Calculated properties

Calculations on interstitial hydrogen close to the interface of a-HfO₂ on 1L WS₂ (site 0.4 Å deep in the WS₂ monolayer from interface 1, bound to 1 O (charge +1) or to 1 Hf (charge -1)) with r²SCAN+rVV10 (remark: one site in one model; a metastable level in HSE06; its depth differs with its charge; the same calculation in HSE06 missed its lab check) yield a transition level above valence band of monolayer WS2 (0/-1) of 0.19 eV.